{"formula": "triclinic CuO7S2", "sg": "No. 2", "case": "P = 9 GPa", "xc": "GAM", "net magnetic moment μ [Bohr magnetons per atom]": 0.10}
{"formula": "Co2Cu4Al", "sg": "C2/m", "case": "-3% biaxial strain in the (001) plane, other dimensions held", "xc": "DFT (PBEsol)", "net magnetic moment μ [Bohr magnetons per atom]": 0.00}